DFT results

1. trigonal KBa<sub>3</sub>Ru<sub>2</sub>O<sub>9</sub> [No. 164]: PBEsol+DMFT (remark: not the ground state) largest lasting moment of a d shell in the paramagnet 1.697 μB, largest instantaneous moment of a d shell 2.253 μB